DFT results

With r2SCAN on r2SCAN+rVV10 geometries, we obtain for a free-standing HfO2 slab (parent phase: polar orthorhombic Pca21, orientation: (011), cation layers: 8) (polar axis c, with 1 × (O replaced by 2 F) on each face per 37 Å² cell) (remark: not checked against measurements; includes the effect of the field from its faces' net charge; it may have no barrier to the lower form; only metastable) an excess energy per surface area (mean of both faces, relative to the crystal and free HF and H2O at 0 K) of 0.566 J/m² and an energy relative to the bulk monoclinic (P21/c) phase and free HF and H2O at 0 K of 225.7 meV per cation.